DFT results

formula & symmetry & case & method & remark & result \\
\hline
Tb(HCO2)3 & R3m & - & r2SCAN & - & ε(0) 7 \\
Zn3In2Se6 & R3 & at 300 K & r²SCAN+rVV10 & - & frequency below which phonons contribute 50% of κ_L in 100 nm grains 40 cm⁻¹; frequency below which phonons contribute 90% of κ_L in 100 nm grains 73 cm⁻¹ \\
M-type GdTaO4 & C2/c & - & PBEsol & - & frequency of the strongest IR mode 528 cm⁻¹; intensity of the strongest IR band 1364 km/mol; total IR intensity 6237 km/mol; maximum polar LO phonon wavenumber 810 cm⁻¹ \\
LiSr3Be3B3O9F4 & R3m & - & r2SCAN & - & maximum TSM electromechanical coupling k² 9.4 %; maximum clamped-film piezoelectric constant e_31,f 0.81 C/m2; highest piezoelectric harvester figure of merit 9.1 GPa \\
rhombohedral Bi2Se3 & - & electrons & r²SCAN + spin-orbit coupling & The undoped crystal's own electrons and holes change the coefficient by 10 μV/K or more up to 10¹⁸ per cm³ at 300 K, up to 10¹⁹ at 600 K and up to 10¹⁹ at 900 K, and the second set's often at heavier doping and lower temperature too. Those values hang on the gap, and on giving electrons and holes the same relaxation time. r2SCAN usually makes a gap too narrow. HSE06 gives these bands a gap of 0.09 eV & maximum power factor per unit relaxation time (PF/τ) at 300 K 2.1 ×10¹⁰ W/(m K² s); maximum power factor per unit relaxation time (PF/τ) at 600 K 6.8 ×10¹⁰ W/(m K² s); maximum power factor per unit relaxation time (PF/τ) at 900 K 12 ×10¹⁰ W/(m K² s) \\
Zr(PO4)F & C2/c & electrons & r²SCAN + spin-orbit coupling & - & absolute Seebeck coefficient S(T = 600 K) at doping level N = 1e+18 cm⁻³ -743 μV/K; absolute Seebeck coefficient S(T = 600 K) at doping level N = 1e+19 cm⁻³ -545 μV/K; absolute Seebeck coefficient S(T = 600 K) at doping level N = 1e+20 cm⁻³ -347 μV/K; absolute Seebeck coefficient S(T = 600 K) at doping level N = 1e+21 cm⁻³ -156 μV/K \\
GaInZnTe2Se2 & C2 & - & r²SCAN + spin-orbit coupling & - & intrinsic thermopower at 600 K with a scattering rate proportional to the density of states -710 μV/K; intrinsic thermopower at 900 K with a scattering rate proportional to the density of states -569 μV/K \\
PtMgO3 & R3c & - & r2SCAN & - & frequency of the strongest IR mode 614 cm⁻¹; intensity of the strongest IR band 881 km/mol; total IR intensity 2831 km/mol; maximum polar LO phonon wavenumber 679 cm⁻¹ \\